Calculated properties

the gas-phase protolysis Mo(N(CH3)2)4 + (CH3)3CNH2 → Mo((CH3)3CNH)(N(CH3)2)3 + HN(CH3)2 was studied in ωB97X-D3(BJ), where its length of the newly formed Mo–N bond in the first product equals 1.94 Å, its Mo–N Mayer bond order in the first product (new bond) equals 1.03, its Hirshfeld partial charge on the Mo atom of the first product equals 0.64 e, its d(H–N) of the new bond in the second product equals 1.01 Å and its H-N Mayer BO (bond formed, product 2) equals 0.98.